1. Ca4RhZn [#15]: r²SCAN DOS at EF 0.58 per eV per atom